Calculated properties

Calculations on a neutral Cr-on-Pd antisite (Cr_Pd) (site 2 of 5) in CrPd14Te (P4/mmm) (supercell of 32 atoms) with SOGGA yield a density of states within about 0.4 eV of the Fermi energy of 1.193 states/eV per atom, a spin polarization near EF of 22.99 %, a cell spin magnetic moment of 9.266 μB and a max. atomic spin moment ms of 3.041 μB. With GAM, we obtain for the (110) face of AgCu4 (I4/mmm) (5.6 Å thick) a work function of 4.32 eV. With r²SCAN, we obtain for ScRuCo2C (P4/mmm) a cell length a of 3.844 Å, a c-axis lattice parameter of 4.024 Å, a calculated density of 7.704 g/cm^3, an average nearest-neighbour interatomic distance of 2.099 Å and an average bond length from Ru to its 2 closest atoms of 2.012 Å. With vdW-DF-C09, we obtain for K2MnCl4Br2 (I4/mmm) a me* of 0.77 m_0. With r²SCAN, we obtain for ZrHf2Se6 (P-31m) (remark: doubtful: it includes the strain energy of another functional's geometry) an E_f of -1.57 eV atom⁻¹. With r²SCAN+D3(BJ), we obtain for an ultrathin sheet of Sb2S3 (P-1) (1 layer thick) a theoretical E_gap of 2.59 eV. Experiment gives bulk Sb2S3 (Pnma) a band gap of 1.62 eV. Calculations on the (11-20) face of 1T-PdSe2 (7.5 Å thick) with HISS (remark: doubtful: it includes the strain energy of another functional's geometry) yield a surface energy σ of 0.70 J/m². With rVV10, we obtain for ZnTe (R-3m) a me* of 0.11 m_0. Measurements on ZnTe (F-43m) find an electron mass of 0.12 m_e (weighted average over directions). With PBEsol, we obtain for the (010) face of Cu6Zn5Al (Cmmm) (6.3 Å thick) a work function of 4.76 eV. With r²SCAN, we obtain for Cl substituting for C (next to 6 Zr) in Zr5TiC6 (P-1) (1 in 18) a density of states within about 0.4 eV of the Fermi energy of 0.173 states/eV per atom. With r²SCAN, we obtain for the (11-20) face of BeZn4S5 (R3m) (5.6 Å thick) a surface energy σ of 0.56 J/m². With SevenNet-0 (machine-learned potential), we obtain for Mn replacing Nb (Mn_Nb) in Nb3Te4 (P63/m) (1 out of 18) a substitutional energy of 0.99 eV. Calculations on NaTl3Br4 (Cmmm) with HSE06 (remark: doubtful: it includes the strain energy of another functional's geometry) yield an E_f of -1.15 eV atom⁻¹. With HSE06, we obtain for the (110) face of RhZnSn (F-43m) (10.7 Å thick) (remark: doubtful: it includes the strain energy of another functional's geometry) a surface energy σ of 1.07 J/m². Calculations on K4ThO4 (C2/m) with PBEsol yield a lowest optical phonon frequency at Γ (imaginary shown as negative) of 94.91 cm⁻¹. With HISS, we obtain for the (100) face of CdHg2Zn2Te5 (I-4m2) (8.9 Å thick) an electron affinity of 3.75 eV.